Simulation summary

Si on Ga's site with added H near the interface of Al2SiO5 on GaN(0001), d = 3.5 Å into GaN, interface 1: Ga-polar GaN(0001)/Al$_{2}$SiO$_{5}$ by HISS (remark: one site in one model; a metastable level in HSE06; the passivant doesn't stay bonded at the defect; the same calculation in HSE06 missed its lab check) => +1/0 trap level above the GaN valence band edge 1.68 eV
interface-adjacent H interstitial in the SiO$_{2}$/GaN(1$\bar{1}$00) heterostructure, within amorphous SiO$_{2}$, 4.6 Å off interface 1, attached to 1 O in charge state q = +1, to 1 Si in charge state q = -1 by hybrid DFT (HSE06) (remark: one site in one model; a metastable level; its depth differs with its charge; this method missed its lab check) => 0/-1 trap level above the GaN valence band edge 2.68 eV, energy from the 0/-1 defect transition level up to the GaN CBM 0.53 eV, thermodynamic transition level ε(0/-1) relative to the valence band maximum of amorphous SiO$_{2}$ 3.72 eV, conduction band minimum of amorphous SiO$_{2}$ minus the (0/-1) charge transition level 3.75 eV